DFT results

Formula	Symmetry	System	Method	D(E) averaged from about 0.4 eV below to about 0.4 eV above E_F [states/eV per atom]
indium(II) telluride	Fm3̄m	Be substitutional on In, substitution level 1/16	HSE	0.378
Mo4Ge3Si5	P4mm	-	r2SCAN+D3(BJ)-ATM	0.125
ScPtGa	P6̄2m	W substitutional on Sc, dopant: W, 16.7%	GGA-PBEsol	0.488
Y₄Ru₃Rh	P4/mmm	Ag substitutional on Ru (site 2 of 3), substitution level 1/12	GGA-PBEsol	0.626
SnGe₇	R3	In substitutional on Ge (site 1 of 3), substitution level 1/28	HSE	0.153
Ba₂ScZrO₆	Fm3̄m	S substitutional on O, substitution level 1/18	r²SCAN	0.639
ZrNi₂Sb	P6₃/mmc	Pd substitutional on Ni, substitution level 1/16	HSE	0.443
Ti₄WCo₃	P4/mmm	-	GGA-PBEsol	1.021
Ta₇Se₁₂	C2/m	-	rVV10	0.540
Ca₂MgZnBi₄	C2	Au substitutional on Zn, substitution level 1/4	r2SCAN+SOC	0.194
CaPd6In6	C2/m	neutral Pd-on-In antisite (14-fold site), 26-atom cell	r2SCAN+SOC	0.442
Mg₂Ni₃In₃	P6₃/mcm	Ge substitutional on In, substitution level 1/12	mBEEF	0.361